Compound	Space group	Theory	Net moment [μB per atom]
SrZn₂Sb₂ (strontium zinc antimonide)	I4/mmm, No. 139	r2SCAN	0.0
KBaCoF6	F-43m	r2SCAN+U	0.0